## LaYGeN$_{2}$O$_{2}$ in P3m1
MS-B86bl results
electron effective mass m*: 0.61 mₑ

## FrRb2VTe4 in I-42m
GGA-PBEsol results
electron effective mass m*: 0.86 mₑ

## Ag2ZnSiS4 in Pc, +1.5% uniaxial strain along [001], other dimensions held
PBEsol+D3 results
electron effective mass m*: 0.20 mₑ

## AlGa$_{4}$NP$_{4}$ in P1
GGA-PBEsol results
remark: doubtful
electron effective mass m*: 0.34 mₑ

## Cu6TaVTe8 in P-4m2, +1% biaxial strain in the (110) plane
HSE06 hybrid DFT results
electron effective mass m*: 1.61 mₑ

## LiIrSi$_{2}$O$_{6}$ in R3
AM05 results
remark: doubtful
electron effective mass m*: 0.78 mₑ

## C$_{6}$F$_{8}$O$_{4}$ in P-1
r2SCAN+D3(BJ) results
remark: doubtful
electron effective mass m*: 5.17 mₑ

## Pb3CdSSe3 in Imm2, +2% uniaxial strain along [100]
rVV10 results
remark: doubtful
electron effective mass m*: 0.24 mₑ

## KGaGeO$_{4}$ in I-4
r2SCAN meta-GGA results
electron effective mass m*: 0.52 mₑ

## SrNiSO$_{6}$ in P312, +1% biaxial strain in the (0001) plane, other dimensions held
GGA-PBEsol results
electron effective mass m*: 2.61 mₑ

## ScGa2AlN4 in Pm, +4.5% shear strain between [100] and [010]
r2SCAN meta-GGA results
electron effective mass m*: 0.28 mₑ

## Zn$_{3}$Se$_{2}$Te in I-4m2, +3% uniaxial strain along [100]
LAK results
electron effective mass m*: 0.13 mₑ

## C4H5N3O2 in P1, -2% uniaxial strain along [010]
SOGGA results
remark: doubtful
electron effective mass m*: 2.77 mₑ

## beta-tin selenide, +1% uniaxial strain along [001]
rev-vdW-DF2 results
remark: doubtful: the gap is so narrow that the bands may be inverted
electron effective mass m*: 0.19 mₑ

## CsSbTe$_{2}$ in R3m
vdW-DF2 results
electron effective mass m*: 0.14 mₑ

## hexagonal lanthanum oxide, -2% uniaxial strain along [11-20]
WC results
remark: doubtful
electron effective mass m*: 1.34 mₑ